Calculated properties

| Formula | Space group | System | Functional | Remark | Result |
|---|---|---|---|---|---|
| magnesium zinc oxide (MgZnO2) | Pmc2_1 | interstitial Pd, chemically ordered alloy | r2SCAN with HSE06 band edges | a lower state may be missing; such peaks were too low in GaN | photoluminescence peak energy for radiative recombination of a valence-band hole with the defect in charge state 0 1.02 eV |
| otherwise clean GaP(110) | - | reaction In(CH3)2* → InCH3* + CH3* (decomposition of an adsorbed fragment; the group's CH3 moves to a surface Ga atom that is three or more bonds from its site, and its In atom bonds to a surface Ga atom that is three or more bonds from its site) at two bonded surface atoms (Ga-CH3 and P-In(CH3)2), 1.25 nm² cell | ωB97M-V//r2SCAN+rVV10 | not checked against measurements | reaction energy ΔE 0.45 eV; ΔE_r (product at best site found) -0.50 eV |
| wurtzite gallium(III) nitride | - | complex formed by P substituting for N and a vacant N site, total magnetic moment 1 μB for q = 0 and 0 μB for q = -1 | DD-r2SCAN | such values missed their lab check | relaxation energy in charge state 0, from the equilibrium geometry of charge state -1 0.73 eV; Huang–Rhys factor in charge state 0, starting from the geometry of charge state -1 24; effective vibrational energy ħΩ of the charge 0 state along the 0/-1 configuration coordinate 26 meV; relaxation energy in charge state -1, from the equilibrium geometry of charge state 0 0.73 eV; Huang–Rhys factor in charge state -1, starting from the geometry of charge state 0 22; effective vibrational energy ħΩ of the charge -1 state along the 0/-1 configuration coordinate 29 meV |
| (101)-oriented alpha-cristobalite SiO2 with a silanol number of 4.9 OH/nm2 (all single silanols) | - | reaction O-Si(OMe)3* + H2O → O-Si(OH)(OMe)2* + MeOH (co-reactant's ligand exchange; following O-H* + Si(OMe)4 → O-Si(OMe)3* + MeOH; the grafted Si is bonded to one O of the surface), computational cell spanning 1.63 nm^2 | transition-state theory on RPBE//r2SCAN+rVV10 | r2SCAN+rVV10 missed its lab check on barriers; a higher saddle may lie on the way | base-10 log of the elementary-step rate constant, in s⁻¹, from the adsorbed initial state at 300 °C -2.8; base-10 log of the elementary-step rate constant, in s⁻¹, from the adsorbed initial state at 400 °C -0.8 |
| amorphous Al2O3 between TiN(001) electrodes with 5.2 more O per nm² | - | Al atom (bonded to 4 O at 1.70 to 1.79 Å; bonded to the added O; 2.8 Å into the amorphous Al2O3 from the electrode's outer plane) at interstitial O (1.7 Å into the amorphous Al2O3 from the electrode's outer plane) in a stack | LAK ΔSCF on r2SCAN geometries | atoms' shifts narrowly missed their lab check; one small model of the interface; the stack has a lower, rebuilt form; includes a wider rearrangement of the stack; atoms move off their sites; the shift's zero is unsure by a few tenths of an eV; the frozen core made Al's shifts 12% off in test molecules | Al 2p BE shift (reference: mean peak position in defect-free amorphous Al2O3, 3–5.5 Å from the metal) -1.06 eV |
| B transport along the (10-12)/[1-210] symmetric tilt grain boundary in hexagonal close-packed Ru | - | - | RPBE | the same calculation in r2SCAN missed its lab check | substitutional B energy relative to the most stable B site there 0.44 eV; energy of B in the interstitial position above its ground-state configuration there 0.00 eV |
| 2D α-In2Se3-like GaInSe2Te with the bottom-to-top atomic sequence Se-Ga-Te-In-Se | - | polar phase with the 4-coordinated metal on the bottom, coherent switching at fixed cell from the state with the 4-fold metal below and 6-fold above, s: path length over all atoms | r2SCAN+rVV10 | not checked against measurements; rough, as the gap is nearly or fully closed | z of the middle anion minus the mean metal z at s = 2.45 Å -0.12 Å; z of the middle anion minus the mean metal z at s = 2.75 Å -0.20 Å; z of the middle anion minus the mean metal z at s = 3.14 Å -0.29 Å; z of the middle anion minus the mean metal z at s = 3.49 Å -0.36 Å; z of the middle anion minus the mean metal z at s = 3.87 Å -0.44 Å; z of the middle anion minus the mean metal z at s = 4.23 Å -0.48 Å |
| conversion of surface-bound CH3OH to surface-bound CH2OH and one H adatom on Ir(111) with acac preadsorbed at an areal density of 1.9 nm⁻² | - | 1.61 nm² cell, acac: acetylacetonate | rev-vdW-DF2 | this method missed its lab check on clean surfaces' barriers; any barrier to entering the layer is left out | transition-state energy relative to the gas-phase reactant -0.13 eV |